Computed values

DFT (r2SCAN) run on Cu3InO6 (Cmmm), neutral vacancy on the oxygen sublattice, Wyckoff position 8p (0.19, 0.13, 0), O-rich conditions finished: formation energy = 0.99 eV
DFT (r2SCAN) run on AgCu2PS4 (Pmn21), neutral vacancy on the phosphorus sublattice, P-rich limit finished: formation energy = 3.18 eV